DFT results

compound  system  theory  remark  result
amorphous SiO2 dried to 1.4 free OH per nm², with strained Si atoms exposed  B2H6 adsorbed, 1.45 nm² slab cell, gas phase at 10 Pa  transition-state theory on rev-vdW-DF2//r2SCAN+rVV10  not checked against measurements; one patch of a glass that a learned potential made; the slab has a lower form  log10 of the equilibrium fractional coverage by the intact molecule at 250 °C, ignoring reactions -7.0
bare W(110)  tetrakis(tert-butoxo)hafnium adsorbed on a full inhibitor layer of trimethoxy(propyl)silane (bound by Si(nPr)(OMe)3 → SiC5H13O2* + CH2O* + ½ H2; 2.0 per nm²), less one molecule per cell,, 1.48 nm² cell, gas at 10 Pa  transition-state theory on optB88-vdW//r2SCAN+rVV10  not checked against measurements; the reference layer relaxed to a lower form; with estimated vibrations  log10 of the equilibrium fractional coverage by the intact molecule at 250 °C, ignoring reactions -2.4
clean molybdenum (110) surface  dicarbonyl(methylcyclopentadienyl)(nitrosyl)molybdenum adsorbed, 1.12 nm² slab cell, gas phase at 10 Pa  transition-state theory on rev-vdW-DF2//r2SCAN+rVV10  this method missed its lab check on desorption; the adsorbed molecule has a nearly broken bond  log10 of the equilibrium fractional coverage by the intact molecule at 250 °C, ignoring reactions 0.0
amorphous Al2O3 surface with an OH density of 7.2 nm⁻²  MoO2Cl2 adsorbed on a full inhibitor layer of ethanethiol (bound by EtSH + OH* → C2H5S* + H2O; 4.5 per nm²), less one molecule per cell,, 1.11 nm² slab cell, gas phase at 10 Pa  transition-state theory on optB88-vdW//r2SCAN+rVV10  not checked against measurements; one patch of a glass that a learned potential made; the slab has a lower form; with estimated vibrations  log10 of the equilibrium fractional coverage by the intact molecule at 400 °C, ignoring reactions -5.5
clean ruthenium (0001) surface  HfI4 adsorbed on a full inhibitor layer of 3-hexyne (bound by hexyne → C6H9* + ½ H2; 3.2 per nm²), 1.57 nm² slab cell, gas phase at 10 Pa  transition-state theory on r2SCAN+rVV10  not checked against measurements; with estimated vibrations  log10 of the equilibrium fractional coverage by the intact molecule at 250 °C, ignoring reactions -9.3
clean TiN (100) facet  dicarbonyl(cyclopentadienyl)cobalt adsorbed, 1.16 nm² slab cell, gas phase at 10 Pa  transition-state theory on optB88-vdW//r2SCAN+rVV10  not checked against measurements; the adsorbed molecule has a nearly broken bond  log10 of the equilibrium fractional coverage by the intact molecule at 250 °C, ignoring reactions 0.0
bare (001) face of TiSi2 in the C54 structure (Strukturbericht notation)  tricarbonyl(trimethylenemethane)ruthenium adsorbed on a full inhibitor layer of (dimethylamino)trimethylsilane (bound by SiMe3(NMe2) → SiC3H9* + C2H6N*; 1.3 per nm²), 1.57 nm² slab cell, gas phase at 10 Pa  transition-state theory on rev-vdW-DF2//r2SCAN+rVV10  not checked against measurements; the slab has a lower form; with estimated vibrations  log10 of the equilibrium fractional coverage by the intact molecule at 250 °C, ignoring reactions -9.9
amorphous HfO2 surface with an OH density of 6.7 nm⁻²  butylamine adsorbed, 1.19 nm² slab cell, gas phase at 10 Pa  transition-state theory on ωB97M-V//r2SCAN+rVV10  not checked against measurements; one patch of a glass that a learned potential made  log10 of the equilibrium fractional coverage by the intact molecule at 250 °C, ignoring reactions -0.2
amorphous Si3N4 with 4.3 NH2 and 4.3 NH per nm²  (1,3-cyclohexadiene)(p-cymene)ruthenium adsorbed on a full inhibitor layer of acetylacetone (enol) (bound by Hacac + NH2* → C5H7O2* + NH3; 3.4 per nm²), 1.16 nm² cell, gas at 10 Pa  transition-state theory on HSE06-D3(BJ)//r2SCAN+rVV10  not checked against measurements; one patch of a glass that a learned potential made; the slab has a lower form; with estimated vibrations  log10 of the equilibrium fractional coverage by the intact molecule at 250 °C, ignoring reactions -7.8
Cu2O(100) with 5.6×10¹⁴ cm⁻² bridging OH (copper native oxide model)  H2O adsorbed on a full inhibitor layer of acetylacetone (enol) (bound by Hacac + OH* → C5H7O2* + H2O; 2.8 per nm²), 1.43 nm² slab cell, gas phase at 10 Pa  transition-state theory on rev-vdW-DF2//r2SCAN+rVV10  r2SCAN+rVV10 missed its lab check on layers' densities and losses  log10 of the equilibrium fractional coverage by the intact molecule at 250 °C, ignoring reactions -8.4
AlN(0001) with 3/4 ML NH2 and 1/4 ML NH3 on the top-layer Al atoms  trichloro(cyclopentadienyl)hafnium adsorbed, 1.00 nm² slab cell, gas phase at 10 Pa  transition-state theory on r2SCAN+rVV10  not checked against measurements; the polar slab has an unscreened field  log10 of the equilibrium fractional coverage by the intact molecule at 250 °C, ignoring reactions -8.2
clean cobalt (0001) surface  MoF6 adsorbed, 0.84 nm² slab cell, gas phase at 10 Pa  transition-state theory on rev-vdW-DF2//r2SCAN+rVV10  this method missed its lab check on desorption  log10 of the equilibrium fractional coverage by the intact molecule at 250 °C, ignoring reactions -0.7